First-principles data

Nb₄Ni₃P₈ [P-4m2, No. 115]; DFT-PBE; lattice constant a 3.502 Å; lattice constant c 17.25 Å; density 6.244 g/cm³; mean distance to the nearest neighbour 2.399 Å
SrAgPO4 [Cmcm]; DFT-PBEsol; energy of formation -2.2 eV per atom